Simulation summary

Compound & Space group & Case & Functional & Remark & γ_surf [J m-2] \\
\hline
AgMgGaTe3 (111) surface & Cm, #8 & - & r²SCAN+rVV10 & - & 0.5 \\
Ta2Ni3Si Laves phase (10-13) surface & - & - & r²SCAN & - & 2.8 \\
Ti4ON (101) surface & P2/m, #10 & - & r²SCAN & - & 2.2 \\
Na3LiWO5 & P-1 & (110) surface & r²SCAN & - & 0.5 \\
Y2TeO6 (112) surface & P2_12_12_1, #19 & - & r²SCAN & - & 1.2 \\
ZnCo2O4 (100) surface & Fd-3m, #227 & no spin & r²SCAN+U & may be polar & 2.4 \\
Ba3TeO4Br2 (001) surface & Amm2, #38 & - & r²SCAN & - & 0.3 \\
Na2Y2O(BO3)2 (111) surface & P2_1/c, #14 & - & r²SCAN & - & 1.0 \\
alpha-Fe6Ga5 (20-1) surface & - & - & r²SCAN & - & 1.7 \\
LiNbO3-type ZnSnO3 (11-20) surface & - & - & GGA-PBEsol & - & 1.4 \\
SbSe2 (001) surface & C2/m, #12 & - & r²SCAN+rVV10 & - & 0.2 \\
MnFeGa2 (221) surface & P4/mmm, #123 & - & r²SCAN+rVV10 & - & 1.8 \\
V3BO6 & Pnma & (100) surface & r²SCAN & - & 1.4 \\
chalcopyrite AgGaTe2 (101) surface & - & - & r²SCAN & - & 0.3 \\
Sr4OF6 (101) surface & P4_2/nmc, #137 & - & r²SCAN & - & 0.6 \\
TiNb3O6 (3-1-21) surface & R-3, #148 & - & r²SCAN & - & 1.1 \\
As16S17 (103) surface & P1, #1 & - & r²SCAN+rVV10 & - & 0.2 \\
Mn3Co4Al (110) surface & I4/mmm, #139 & - & r²SCAN & - & 2.2 \\
chalcopyrite CdSnP2 & I-42d & (110) surface & r²SCAN & - & 0.7 \\
Ra4Zr3TiO12 (100) surface & P4/mmm, #123 & - & r²SCAN & - & 1.1 \\
Zr5Sn3Si & P63/mcm & (11-20) surface & r²SCAN+rVV10 & - & 1.9 \\
Sn6Se5 (22-1) surface & C2/m, #12 & - & r²SCAN+rVV10 & - & 0.3 \\
NaCl-type ThS (100) surface & - & - & r²SCAN & - & 0.9 \\
orthorhombic antiperovskite Ba3SiO (100) surface & - & - & r²SCAN & - & 0.5 \\